When the aqueous cleavage of the Si-O bond of Si(OH)2F-OSi(OH)3 (a cluster model of SiO2) by acid hydrolysis with H3O⁺ (4 further explicit waters, etchant at 1 mol/L, associative path) is calculated with ωB97M-V/C-PCM//B3LYP-D4 (remark: this method missed its lab check; a structure keeps a stray imaginary mode; probably too high, as the hydronium must stay beside the bond), the Gibbs free energy of the first intermediate (adduct) relative to the separated reactants at 25 °C is 48.3 kJ mol⁻¹.

When the aqueous SiH(SiH3)F-H + OH⁻ reaction (Si-H cleavage, Si cluster model) (3 additional explicit water molecules, 1 M etchant, associative mechanism) is calculated with LC-ωPBE-D3(BJ)/SMD//B3LYP-D4 (remark: this method missed its lab check), the Gibbs free energy of the first intermediate (adduct) relative to the separated reactants at 25 °C is -17.6 kJ mol⁻¹, the G(INT2) − G(separated reactants) at 25 °C (bond broken, new group on the center) is 24.8 kJ mol⁻¹ and the ΔG of the product complex vs. separated reactants (25 °C) is -87.3 kJ mol⁻¹.

When the splitting of the silicon model compound SiF3-SiH2F at the Si-Si bond by the OH⁻ anion in water (3 additional explicit water molecules, 1 M etchant, associative mechanism) is calculated with ωB97M-V/C-PCM//B3LYP-D4 (remark: this method missed its lab check), the Gibbs free energy of the first intermediate (adduct) relative to the separated reactants at 25 °C is -94.7 kJ mol⁻¹, the ΔG(separated reactants → TS2) for Si–Si bond cleavage at 25 °C is -19.2 kJ mol⁻¹, the G(INT2) − G(separated reactants) at 25 °C (bond broken, new group on the center) is -34.3 kJ mol⁻¹, the free energy of the third transition state (2 hydrogen transfers) relative to the isolated reactants at 25 °C is -29.4 kJ mol⁻¹ and the ΔG of the product complex vs. separated reactants (25 °C) is -209.6 kJ mol⁻¹.

We ran ωB97M-V/C-PCM//B3LYP-D4 on the reaction of the F⁻ anion with the silicon nitride model compound SiF3-N(SiH3)2 to break the Si–N bond under aqueous conditions (2 additional explicit water molecules, 1 M etchant, associative mechanism) (remark: this method missed its lab check) and found that its Gibbs free energy of the first intermediate (adduct) relative to the separated reactants at 25 °C is -49.0 kJ mol⁻¹, its Gibbs free energy change ΔG on going from the separated reactants to the second TS (Si–O bond formation) at 25 °C is -27.5 kJ mol⁻¹, its relative free energy at 25 °C of the adduct formed as the second intermediate, with the sum of the isolated reactants set to zero is -31.8 kJ mol⁻¹, its free energy of the third transition state (2 hydrogen transfers) relative to the isolated reactants at 25 °C is 7.8 kJ mol⁻¹, its Gibbs free energy of the third intermediate (adduct) relative to the separated reactants at 25 °C is -53.2 kJ mol⁻¹ and its ΔG_TS4 relative to the sum of the isolated reactants (Si-N scission, T = 25 °C) is -50.7 kJ mol⁻¹.